DFT results

r2SCAN gives O_i near the SiO$_2$/Si$_{0.75}$Ge$_{0.25}$(110) interface, Si$_{0.75}$Ge$_{0.25}$ coherently strained to Si (in Si$_{0.75}$Ge$_{0.25}$, 1.8 Å from interface 1, bonds to 2 Si in charge state 0, to 2 Si in charge state -2) (remark: one site in one model; shallow levels aren't counted) a stable charge across the gap of Si0.75Ge0.25 of 0.00 e.